{"formula": "PtNiCu₂", "sg": "I4/mmm", "xc": "GGA-PBEsol", "transverse speed of sound in a polycrystal [km/s]": 2.171, "elastic Debye temperature [K]": 317.4}
{"formula": "In₂SSe₂", "sg": "C2/m", "xc": "GGA-PBEsol", "transverse speed of sound in a polycrystal [km/s]": 2.098, "elastic Debye temperature [K]": 236.7}